At the GGA-PBEsol level, YN (P-6m2) (remark: doubtful: it includes the strain energy of another functional's geometry) shows a total energy with respect to the NaCl-type structure of 474.1 meV atom⁻¹.
At the MACE-MPA-0 (machine-learned potential) level, PbTe (Pm-3m) shows a total energy with respect to the NaCl-type structure of 221.8 meV atom⁻¹.
According to GGA-PBEsol, AgCl (P63/mmc) (remark: doubtful: it includes the strain energy of another functional's geometry) has a total energy with respect to the NaCl-type structure of 14.37 meV atom⁻¹.
At the GGA-PBE level, B4 MgO shows a total energy with respect to the NaCl-type structure of 71.99 meV atom⁻¹.
According to GGA-PBEsol, B2 LiCl (remark: doubtful: it includes the strain energy of another functional's geometry) has a total energy with respect to the NaCl-type structure of 270.3 meV atom⁻¹.
According to PET-OMAD-S (machine-learned potential), LuSe (P6<sub>3</sub>mc) has a total energy with respect to the NaCl-type structure of 319.2 meV atom⁻¹.
At the rVV10 level, GeTe (P6<sub>3</sub>mc) shows a total energy with respect to the NaCl-type structure of 131.0 meV atom⁻¹.
According to rev-vdW-DF2, GeSe (P6<sub>3</sub>mc) has a total energy with respect to the NaCl-type structure of 153.0 meV atom⁻¹.
At the GGA-PBEsol level, CsCl-type LiBr shows a total energy with respect to the NaCl-type structure of 260.3 meV atom⁻¹.
According to optB88-vdW, orthorhombic GeS (Pnma) (remark: doubtful: it includes the strain energy of another functional's geometry) has a total energy with respect to the NaCl-type structure of -51.01 meV atom⁻¹.
At the r²SCAN level, BaS (P6<sub>3</sub>/mmc) (from an initial WZ structure) shows a total energy with respect to the NaCl-type structure of 136.6 meV atom⁻¹.
At the BLYP level, wüstite (FeO) (initialized in the R-3m phase) (remark: doubtful: it includes the strain energy of another functional's geometry) shows a total energy with respect to the NaCl-type structure of 0.02 meV atom⁻¹.
At the r²SCAN level, NbN (P6<sub>3</sub>mc) (remark: doubtful) shows a total energy with respect to the NaCl-type structure of 200.8 meV atom⁻¹.
At the vdW-DF-C09 level, AgBr (F-43m) shows a total energy with respect to the NaCl-type structure of 122.2 meV atom⁻¹.
When PbS (Fm-3m) is measured, the Poisson's ratio is 0.28 (300 K, ultrasonic pulse-echo), the longitudinal speed of sound is 3.46 km/s (NaCl type), the transverse speed of sound is 1900 m/s (300 K, ultrasonic pulse-echo) and the Debye temperature is 229 K (from elastic constants). According to GGA-PBE, B1 PbS (initialized in the R3m phase) has a total energy with respect to the NaCl-type structure of 0.00 meV atom⁻¹, a Poisson's ratio (Hill) of 0.262, a longitudinal sound velocity v<sub>l</sub> (polycrystalline) of 3.618 km s⁻¹, an aggregate shear-wave velocity V<sub>S</sub> of 2.054 km s⁻¹ and a Debye temperature (elastic) of 226.9 K.
At the rev-vdW-DF2 level, PbSe (Cmcm) shows a total energy with respect to the NaCl-type structure of 45.48 meV atom⁻¹.
According to MACE-MPA-0 (machine-learned potential), hexagonal CdTe (P6<sub>3</sub>mc) has a total energy with respect to the NaCl-type structure of -179.9 meV atom⁻¹.
At the GGA-PBE level, CsCl-type NaBr shows a total energy with respect to the NaCl-type structure of 148.7 meV atom⁻¹.
At the MACE-MPA-0 (machine-learned potential) level, RbBr (F-43m) shows a total energy with respect to the NaCl-type structure of 114.3 meV atom⁻¹.
At the LDA level, CsBr (P6<sub>3</sub>/mmc) (remark: doubtful: it includes the strain energy of another functional's geometry) shows a total energy with respect to the NaCl-type structure of 72.66 meV atom⁻¹.
At the TPSS level, zinc-blende MgS (remark: doubtful: it includes the strain energy of another functional's geometry) shows a total energy with respect to the NaCl-type structure of 77.21 meV atom⁻¹.
According to SevenNet-l3i5 (machine-learned potential), α-CsCl (Pm-3m) has a total energy with respect to the NaCl-type structure of 50.33 meV atom⁻¹.
At the GGA-PBEsol level, CsCl-type NaCl (remark: doubtful: it includes the strain energy of another functional's geometry) shows a total energy with respect to the NaCl-type structure of 132.1 meV atom⁻¹.
According to GGA-PBEsol, h-ScN (P63/mmc) (started as wurtzite) has a total energy with respect to the NaCl-type structure of 146.6 meV atom⁻¹.
According to r²SCAN, AlN (P-6m2) (remark: doubtful: it includes the strain energy of another functional's geometry) has a total energy with respect to the NaCl-type structure of 714.7 meV atom⁻¹.
At the PET-OMat-S (machine-learned potential) level, ErS (F-43m) shows a total energy with respect to the NaCl-type structure of 422.9 meV atom⁻¹.
According to AM05, CsCl-type LaTe (remark: doubtful: it includes the strain energy of another functional's geometry) has a total energy with respect to the NaCl-type structure of 87.93 meV atom⁻¹.
At the LDA level, WC-type HfN (remark: doubtful: it includes the strain energy of another functional's geometry) shows a total energy with respect to the NaCl-type structure of 408.8 meV atom⁻¹.
At the GFN1-xTB (tight binding) level, WC-type VN (P-6m2) shows a total energy with respect to the NaCl-type structure of 130.2 meV atom⁻¹.
At the GGA-PBEsol level, wurtzite LiF shows a total energy with respect to the NaCl-type structure of 23.67 meV atom⁻¹.
According to SevenNet-0 (machine-learned potential), BaO (P4/nmm) has a total energy with respect to the NaCl-type structure of 154.8 meV atom⁻¹.
According to WC, wurtzite AlSb (from an initial WZ structure) has a total energy with respect to the NaCl-type structure of -144.4 meV atom⁻¹.